{"formula": "Ta(110) (clean surface)", "case": "surface Ta atom (bonded to H and 10 Ta, and to C and Si of the adsorbate; 0.2 Å above the adsorbate-free surface's top heavy atom) beside the adsorbed product of the step SiHMe3 → SiMe3* + H*, 0.81 nm⁻² coverage", "xc": "r²SCAN+rVV10", "remark": "the product may have lower forms", "bond length Ta-H [Å]": 2.17, "shortest bond length Ta-Ta [Å]": 2.81, "longest bond length Ta-Ta [Å]": 3.35, "bond length Ta-C (to the adsorbate) [Å]": 2.66, "bond length Ta-Si (to the adsorbate) [Å]": 2.78}
{"formula": "electron-induced dipolar dissociation of gaseous Y(OAc)3 into Y(OAc)2⁺ and OAc⁻", "xc": "PBE0-D3(BJ)//ωB97X-D3(BJ)", "remark": "not checked against measurements", "thermochemical threshold energy at 0 K [eV]": 8.04}
{"formula": "In-Ga-O in the amorphous phase (In:Ga at. ratio 3:1)", "case": "O atom (bonded to 4 In; 3.57 Å from the defect) at an O vacancy holding one H (charge +1; as H on metal; the missing O was bonded to 4 In; nearest metals In at 2.2 Å, In at 2.4 Å, In at 2.6 Å, In at 2.7 Å and Ga at 2.9 Å)", "xc": "r2SCAN", "remark": "such values missed their lab check; a learned potential made the glass", "quadrupole coupling C_Q of ¹⁷O [MHz]": 2.85, "field-gradient asymmetry η": 0.73}
{"formula": "3C-SiC", "sg": "F-43m, no. 216", "case": "substitutional chromium impurity at the silicon site, 3C polytype, charge +1, spin 1/2, about D2d symmetry, nucleus: C with 4 Si at 1.88 to 1.89 Å, 3.62 Å from the atom with the most spin, mean of 4 alike", "xc": "HSE06", "principal ¹³C hyperfine value (smallest in size) [MHz]": -0.70, "principal ¹³C hyperfine value (middle in size) [MHz]": -1.13, "principal ¹³C hyperfine value (largest in size) [MHz]": -1.16, "core-polarization part of the isotropic ¹³C hyperfine coupling [MHz]": 0.43}
{"formula": "SiO2/4H-SiC(11-20) stack", "case": "O atom (bonded to 2 Si at 1.64 to 1.65 Å with an angle of 144°; 2.4 Å from the defect's centre; 3.9 Å into the amorphous SiO2 from the interface) at an O vacancy (charge 0; 3.9 Å into the amorphous SiO2 from the interface) in a stack", "xc": "r²SCAN ΔSCF on HSE06 geometries", "remark": "atoms' shifts narrowly missed their lab check; one small model of the interface", "core-level O 1s binding-energy shift (relative to the mean line inside the amorphous SiO2 without the defect) [eV]": -0.20}
{"formula": "Pca2_1 Hf0.5Zr0.5O2 (101) slab in vacuum (8 cation layers)", "case": "1 NH3 adsorbed for every 37 Å² of each face, alternately stacked Hf and Zr planes, polar direction parallel to c", "xc": "r²SCAN+rVV10", "remark": "not checked against measurements; includes the effect of the field from its faces' net charge; the bare film is only metastable; it may have no barrier to the lower form; only metastable", "energy change from the bare film (per NH3 taken up, negative if favorable) [eV]": -1.753}
{"formula": "B adatom on the stepped Ru(10-15) surface", "case": "B at its most stable site, 1.0 atoms/nm²", "xc": "RPBE on rescaled rev-vdW-DF2 geometries", "remark": "the same calculation in rev-vdW-DF2 missed its lab check on pure metals", "adsorption energy (B taken from gaseous BH3 minus 3/2 H2, negative if exothermic) [eV]": -1.59}
{"formula": "hydroxylated α-Al2O3(0001), with 15.3 bridging OH per nm²", "case": "reaction O-SiMe3* + [AlMe2(OiPr)]2 → O-Al2Me3(OiPr)2* + SiMe4 (inhibitor's displacement; following O-H* + SiMe3(NMe2) → O-SiMe3* + HNMe2; the grafted Si is bonded to one O of the surface), 1.37 nm² cell", "xc": "HSE06-D3(BJ)//r²SCAN+rVV10", "remark": "not checked against measurements", "activation barrier (from the adsorbed state) [eV]": 3.95, "transition-state energy (relative to the separated reactants) [eV]": 2.80, "reverse barrier (from the adsorbed products) [eV]": 4.42, "overall barrier (largest rise from any state to a later one, desorption included) [eV]": 3.95}